Simulation summary

r²SCAN+rVV10 run on SrLaAgTe2S (space group Cmcm) finished: E_above_hull = 58 meV per atom, E_coh = 4.52 eV atom⁻¹, density = 5.88 g/cm³, DFT+SOC formation energy = -1.615 eV atom⁻¹
r²SCAN+U run on VOF2 (space group P21/c, no. 14) finished: ΔE to next VB (same spin) = 0.00 eV